Calculated properties

According to r2SCAN, LiSr4Rh3H12 (Im-3m) has a ΔH_f of -0.61 eV/atom.